DFT results

We ran r2SCAN+rVV10 on a short-circuited metal-insulator-metal stack of Rh(110), tetragonal P42/nmc HfO<sub>2</sub>(100) and Rh(110) (8 cation planes, film clamped to the polar phase's lattice, pseudocubic indices, fourfold axis in-plane along the polar phase's long axis, fcc Rh strained to the film, abrupt single-domain model) (remark: not checked against measurements) and found that its total energy of the capacitor minus that of its polar-film counterpart is 84 meV per formula unit and its interface and electrostatic-field part of the energy difference from the polar capacitor is -0.07 J m-2.

We ran r2SCAN+rVV10 on a shorted capacitor of monoclinic (P21/c) HfO2 (001) between RuAl(110) electrodes (8 cation planes thick, clamped to the polar phase's lattice, twofold axis a along the polar phase's long axis, CsCl-type RuAl strained to fit the film, abrupt single-domain model) (remark: not checked against measurements) and found that its total energy of the capacitor minus that of its polar-film counterpart is -36 meV per formula unit and its interface and electrostatic-field part of the energy difference from the polar capacitor is 0.03 J m-2.

When a short-circuited metal-insulator-metal stack of Ni(001), tetragonal P42/nmc ZrO<sub>2</sub>(100) and Ni(001) (8 cation planes, film clamped to the polar phase's lattice, pseudocubic indices, fourfold axis in-plane along the polar phase's long axis, fcc Ni strained to the film, abrupt single-domain model) is calculated with LDA on r2SCAN+rVV10 geometries (remark: not checked against measurements), the total energy of the capacitor minus that of its polar-film counterpart is 49 meV per formula unit and the interface and electrostatic-field part of the energy difference from the polar capacitor is 0.16 J m-2.